{"formula": "α-alumina", "sg": "R-3c, No. 167", "case": "Al vacancy defect (VAl), charge -1, spin 1, about C1 symmetry, nucleus: Al with 6 O at 1.84 to 1.99 Å, 1.87 Å from the atom with the most spin, mean of 2 alike", "xc": "PBEsol on HSE06 geometries", "²⁷Al quadrupolar coupling constant [MHz]": -1.94, "spin-up minus spin-down electron count in the atom's Voronoi cell [electrons]": -0.003}